Computed values

Calculations on ScY2AlO6 (C2/m) with SG4 yield a cell volume per atom of 11 Å3/atom. Calculations on La2Co4SbAs3 (Amm2) with DFT (r2SCAN) yield a near-Fermi-level density of states (DOS, window half-width ≈ 0.4 eV) of 0.501 states/eV per atom, a spin polarization near the Fermi level of -6.90 %, a highest Γ-point phonon frequency of the simulation cell of 265.6 1/cm, a highest spin magnetic moment among all atomic sites of 1.042 Bohr magnetons and a LaCo2As2–LaCo2Sb2 mixing energy (I4/mmm endmembers as reference) of 13.27 meV per atom. With DFT (r2SCAN), we obtain for Lu3Pd6Ag2Au (C2/m) a density of 12.68 g/cm3, a mean nearest-neighbour (NN) spacing of 2.854 Å, a lattice constant a of 9.824 Å, a b of 5.925 Å, a lattice parameter c of 7.106 Å and an angle between the a and c axes of the conventional cell of 93.60 deg. Calculations on MoTaSe4 (P-6m2) (on the lattice of MoVSe4) with HSE06+D3(BJ) yield a near-Fermi-level density of states (DOS, window half-width ≈ 0.2 eV) of 0.349 states/eV per atom.